{"compound": "SrAs2P", "space_group": "C2/m", "method": "HSE06 with spin-orbit coupling where it matters, averaged at 300 K", "mean hole mass in HSE06 [mₑ]": 0.20}
{"compound": "orthorhombic ruthenium diantimonide (110) covered by cubic germanium(110)", "method": "r2SCAN+rVV10", "work of separation [J/m²]": 1.38, "shortest distance across [Å]": 2.59, "interface dipole [eV]": 0.300}
{"compound": "Nb4O5 (niobium oxide)", "space_group": "P4_2/nmc", "method": "r2SCAN", "mass that the first step takes up as Al [%]": 4.0}
{"compound": "rhombohedral Ge4As2Te7(0001)/hexagonal molybdenum ditelluride (0001) heterointerface", "method": "r2SCAN+rVV10 with HSE06 band edges", "valence offset (film less substrate) [eV]": 0.751}
{"compound": "cubic titanium nitride (100) covered by CsCl-type SmRh(100)", "method": "r2SCAN+rVV10", "work of separation [J/m²]": 2.81, "shortest distance across [Å]": 2.10, "contact potential [eV]": 1.56}
{"compound": "cubic rubidium hexachlorotellurate (100) covered by hafnium oxide (010) (Pbca)", "method": "r2SCAN+rVV10", "work of separation [J/m²]": 0.460, "shortest distance across [Å]": 2.65, "interface dipole [eV]": 2.73}
{"compound": "silica on a 4H-SiC substrate", "method": "r2SCAN", "remark": "a learned potential made the glass", "insulator density [g/cm³]": 2.31, "insulator's optical permittivity": 2.18}
{"compound": "RhGe on Si(110)", "method": "r2SCAN", "interface energy [J/m²]": -0.0159}
{"compound": "tetragonal zinc fluoride (110) covered by orthorhombic molybdenum diphosphide (010)", "method": "r2SCAN+rVV10", "shortest distance across [Å]": 2.12, "interface dipole [eV]": -0.870}
{"compound": "I-42d CuAlS2(101) on R-3m BaTiF6(11-20)", "method": "r2SCAN+rVV10", "work of separation [J/m²]": 0.378, "shortest distance across [Å]": 1.78, "interface dipole [eV]": 1.17}
{"compound": "silicon carbide (110) (F-43m)/rhombohedral boron subarsenide (10-11) heterointerface", "method": "r2SCAN+rVV10 with HSE06 band edges", "valence offset (film less substrate) [eV]": 0.0877, "conduction offset (film less substrate) [eV]": -1.08}
{"compound": "Pmc21 AlInN2(100) [wurtzite (11-20)] on P-3m1 La2O2Se(01-11)", "method": "r2SCAN+rVV10", "work of separation [J/m²]": 1.50, "shortest distance across [Å]": 1.81, "interface dipole [eV]": 1.33}
{"compound": "P4/mmm TiAlN2(001) [rock salt (100)] on Fm-3m Au(111), fit 4", "method": "r2SCAN+rVV10", "work of separation [J/m²]": 2.29, "shortest distance across [Å]": 2.72, "contact potential [eV]": -3.57}
{"compound": "Im-3m Li(100) on Fm-3m Ag(100), fit 3", "method": "r2SCAN+rVV10", "work of separation [J/m²]": 1.73, "shortest distance across [Å]": 2.63, "contact potential [eV]": -1.21}
{"compound": "hexagonal ruthenium(0001) contact to perovskite gadolinium orthogallate (110)", "method": "r2SCAN+rVV10 with HSE06 band edges", "remark": "this method failed a lab check: a barrier's change between two metals on one substrate; 4f levels left out", "electron barrier [eV]": 2.84, "hole barrier [eV]": 2.98}
{"compound": "junction between germanium and Ge0.6875Si0.3125 on a (001) Si0.25Ge0.75 substrate", "method": "HSE06+SOC", "electron barrier from the first layer into the second [eV]": -0.102, "hole barrier from the first layer into the second [eV]": 0.299, "theoretical first layer's gap [eV]": 0.704, "theoretical second layer's gap [eV]": 0.902}